First-principles data

PBEsol predicts that neutral O<sub>i</sub> in yttrium indium aluminum nitride Y<sub>2</sub>InAlN<sub>4</sub> (space group Pm) (32-atom cell, from the pure elements) has a defect formation energy of -1.88 eV.

r2SCAN+D4 predicts that neutral Vac<sub>Se</sub> in Cs<sub>2</sub>SeF<sub>2</sub>Cl<sub>4</sub> (space group I4/mmm) (36-atom cell, from the pure elements) has a defect formation energy of 7.53 eV.

HSE06 gives neutral Vac<sub>Mg</sub> (site 3 of 3) in strontium magnesium tin germanide Sr<sub>2</sub>Mg<sub>4</sub>SnGe<sub>3</sub> (space group P-4m2) (30-atom cell, from the pure elements) (remark: doubtful: it includes the strain energy of another functional's geometry) a defect formation energy of 0.67 eV.

HSE06 predicts that neutral Vac<sub>Tl</sub> in lithium thorium thallium sulfide Li<sub>2</sub>ThTl<sub>2</sub>S<sub>4</sub> (space group C2/m) (36-atom cell, from the pure elements) (remark: doubtful: it includes the strain energy of another functional's geometry) has a defect formation energy of 2.07 eV.

r2SCAN+SOC gives neutral Sc<sub>i</sub> in scandium platinum telluride Sc<sub>6</sub>PtTe<sub>2</sub> (space group P31m) (27-atom cell, from the pure elements) (remark: doubtful: it includes the strain energy of another functional's geometry) a defect formation energy of 3.39 eV.

PET-OMat-S (machine-learned potential) gives neutral H<sub>i</sub> in B-Ta<sub>2</sub>O<sub>5</sub> (space group C2/c) (28-atom cell, Ta-rich) a defect formation energy of -0.06 eV.

r2SCAN predicts that neutral Vac<sub>N</sub> (next to 1 Ge, 2 Si and 1 Sn) in SnGe<sub>3</sub>Si<sub>2</sub>N<sub>8</sub> (space group C2/m) (28-atom cell, from the pure elements) has a defect formation energy of 2.51 eV.

r2SCAN gives neutral Vac<sub>Pd</sub> in calcium palladium germanide Ca<sub>6</sub>Pd<sub>2</sub>Ge (space group P31m) (27-atom cell, from the pure elements) (remark: doubtful: it includes the strain energy of another functional's geometry) a defect formation energy of 1.45 eV.

SevenNet-l3i5 (machine-learned potential) predicts that neutral Ag<sub>Y</sub> in intermetallic Y<sub>3</sub>Pd<sub>3</sub>Ag<sub>2</sub> (space group P6<sub>3</sub>/mcm) (32-atom cell, from the pure elements) has a defect formation energy of 1.57 eV.

PBEsol predicts that neutral Vac<sub>Sn</sub> (next to 6 Nb and 6 Sn) in TiNbCSn (space group P-6m2) (32-atom cell, from the pure elements) (remark: doubtful) has a defect formation energy of 1.47 eV.

MACE-MPA-0 (machine-learned potential) predicts that neutral Ti<sub>i</sub> in titanium nitride Ti<sub>4</sub>N (space group Pm-3m) (35-atom cell, N-rich) has a defect formation energy of 3.90 eV.

PBEsol gives neutral Vac<sub>Sn</sub> in intermetallic Ni<sub>9</sub>InSn<sub>2</sub> (space group P4/mmm) (48-atom cell, from the pure elements) a defect formation energy of 3.65 eV.

r2SCAN+rVV10 gives neutral Vac<sub>Ta</sub> (site 1 of 2) in hafnium tantalum niobium carbide HfTaNbC<sub>3</sub> (space group P3m1) (48-atom cell, from the pure elements) a defect formation energy of 5.75 eV.

r2SCAN predicts that neutral Vac<sub>Ca</sub> (next to 1 Ca, 3 La and 12 Ni) in intermetallic Ca<sub>3</sub>LaNi<sub>8</sub> (space group R3m) (36-atom cell, from the pure elements) has a defect formation energy of 0.21 eV.

PBEsol predicts that neutral Vac<sub>Nb</sub> in a sheet of niobium molybdenum selenide NbMoSe<sub>4</sub> (36-atom cell, from the pure elements) has a defect formation energy of 5.29 eV.

PET-MAD-S 1.6 (machine-learned potential) gives a neutral Zn vacancy (next to 1 S) in HgZn4STe4 (space group Cm) (30-atom cell, from the pure elements) a defect formation energy of 2.52 eV.